Compound; Symmetry; Case; Theory; Remark; Calculated smallest direct gap [eV]; measured
BaSb; P-62m; -; DFT (PBEsol); -; 0.539; -
Cu₆SnWSe₄S₄; Imm2; -; DFT-LDA; -; 0.199; -
CsGaS₂-mC16; -; -; GW (G0W0 from HSE06); -; 5.288; -
C₂INO; P1̄; under 4 GPa; DFT-LDA; -; 1.235; -
Li₂CuSb; F4̄3m; -; r2SCAN meta-GGA; -; 1.436; -
In3GaP3As; Amm2; +3% biaxial strain in the (001) plane, other dimensions held; evGW0@r2SCAN; -; 0.828; -
PbMoSe₄; I4₁/a; -; HSE06 hybrid DFT; -; 0.891; -
In₂BP₃; I4̄m2; -1.5% (001) biaxial strain; DFT-LDA; doubtful: the gap is so narrow that the bands may be crossed or inverted; 0.258; -
Ba₂RuH₆; Fm3̄m; -; HSE06 hybrid DFT; -; 3.447; -
Rb2Na2TiTe4; C222; -; r2SCANh; -; 2.219; -
SnWO₅; Cm; -; HLE17; -; 1.025; -
R-Nb₂O₅; -; [010]–[001] shear strain: +3.6%; HSE06 hybrid DFT; -; 4.417; unstrained Nb2O5 (orthorhombic, Pbam): band gap 3.5 eV